Computed values

[PET-OMat-S (machine-learned potential)] ordered Ta0.5Nb0.5Co2 (space group P-6m2): formation energy = -0.18 eV/atom
[PET-OMAD-S (machine-learned potential)] Al2In4N3As3 (space group Pmm2): formation energy = -0.15 eV/atom
[revTPSS] In8AuPd (space group C222) (remark: doubtful: it includes the strain energy of another functional's geometry): formation energy = -0.12 eV/atom
[PET-OMAD-S (machine-learned potential)] CuBi2InSe5 (space group P3m1) (remark: doubtful: it includes the strain energy of another functional's geometry): formation energy = -0.32 eV/atom
[PET-OMAD-S (machine-learned potential)] CSi7 (space group Cm): formation energy = 0.17 eV/atom
[DFT (r2SCAN)] Ir2NbZr (space group Amm2): formation energy = -0.77 eV/atom
[DFT (PBEsol)] Ga2InAs2Sb (space group I-4m2): formation energy = -0.18 eV/atom
[DFT (PBE)] Fe10YGe2 (space group Immm): formation energy = -0.15 eV/atom
[DFT (PBEsol)] Ba3Zr3Sn2C2 (space group P-4m2): formation energy = -0.01 eV/atom
[SevenNet-l3i5 (machine-learned potential)] ordered Zr0.25Ti0.75N (space group R-3m): formation energy = -1.72 eV/atom
[DFT (LDA)] diiron arsenide (Fe2As) (space group P4/nmm) (remark: doubtful: it includes the strain energy of another functional's geometry): formation energy = -0.17 eV/atom
[LAK] In3NAs2 (space group P3m1) (remark: doubtful: it includes the strain energy of another functional's geometry): formation energy = -0.12 eV/atom